Computed values

- Zn4Fe4Rh3SiO16 in P-1: DFT-HSE06 formation energy from the elements -1.60 eV/atom
- BaSr23Zr4O32 in Cmmm: r2SCAN0 formation energy from the elements -3.16 eV/atom
- YPd5Au2 in I4/mmm: DFT-r2SCAN formation energy from the elements -0.49 eV/atom
- Ca3MgSn2O8 in C2/c: DFT-r2SCAN formation energy from the elements -2.55 eV/atom
- SrLa2Cu6 in P6/mmm: DFT-r2SCAN formation energy from the elements -0.14 eV/atom
- RbRe3As2 in C2/m: DFT-r2SCAN formation energy from the elements -0.23 eV/atom
- MnAlSiO5 in Pnma: r2SCAN+U formation energy from the elements -2.85 eV/atom
- YTa3O9 in P2_1/m: DFT (LDA) formation energy from the elements -3.38 eV/atom
- Ti2CoRh in P4/mmm: DFT-r2SCAN formation energy from the elements -0.62 eV/atom
- YZr3N4 in Pm-3m: DFT-r2SCAN formation energy from the elements -1.92 eV/atom
- Ag2HgSiO4 in Fmm2: DFT-HSE06 formation energy from the elements -1.13 eV/atom
- Ti4ON in Cmmm: DFT-r2SCAN formation energy from the elements -1.70 eV/atom
- In3Te4 in R-3m: optB88-vdW formation energy from the elements -0.29 eV/atom
- Mg15Hf48FeN16 in Fmm2, no spin: DFT-r2SCAN formation energy from the elements -0.74 eV/atom
- LuAM in P2_1/c: DFT-HSE06 formation energy from the elements -3.49 eV/atom
- LiCeCu2As2 in P-3m1: DFT-r2SCAN formation energy from the elements -0.83 eV/atom
- Ca12(SeO)(O2)5F12 in P1: DFT-r2SCAN formation energy from the elements -3.12 eV/atom
- SmRh3C in Pm-3m: DFT-r2SCAN formation energy from the elements -0.50 eV/atom
- corundum-type rhodium(III) oxide, spin polarization neglected: DFT-r2SCAN formation energy from the elements -0.89 eV/atom [measured: Rh2O3 (phase not stated): formation enthalpy -91.5 kcal/mol (298 K)]
- Sr2MgBi2 in Cmc2_1: r2SCAN+rVV10 formation energy from the elements -0.97 eV/atom
- Y2PdGe in Fm-3m: r2SCAN+rVV10 formation energy from the elements -0.87 eV/atom
- tungsten diarsenide in C2/m: DFT-r2SCAN formation energy from the elements -0.07 eV/atom
- CuCdAlTe3 in C222_1: r2SCAN+rVV10 formation energy from the elements -0.42 eV/atom
- Ca4Ir3O10 in P2_1/c: DFT-r2SCAN formation energy from the elements -1.94 eV/atom